DFT results

compound & space group & theory & result \\
\hline
La$_3$Te$_4$Br & Pnma, orthorhombic & r2SCAN+rVV10 & zz component of the Br electric-field-gradient tensor in its principal axis system 8.04 ×10²¹ V/m²; Br quadrupolar asymmetry parameter η$_Q$ 0.18; absolute value of eQV_zz/h at the bromine nucleus 60.0 MHz; highest Br NQR frequency 30.2 MHz \\
MgIrNbO6 & P42nm & r2SCAN & size of the spin moment per iridium atom with spin-orbit interaction included 0.65 μB \\
PuLi$_2$I$_6$ & P-31m, trigonal & r2SCAN+rVV10 & Pu 6d PDOS per atom integrated over occupied states 2.4; Pu 5f PDOS per atom integrated over occupied states 5.1; plutonium 5f band centre (filled states only, valence band top at zero) -1.26 eV; I 5p PDOS per atom integrated over occupied states 5.3; iodine 5p band centre (filled states only, valence band top at zero) -1.36 eV \\
Cu$_7$PtPd$_4$ & P-3m1, trigonal & r2SCAN & resistivity–mean free path product along the worst axis 17.5 ×10⁻¹⁶ Ω m² \\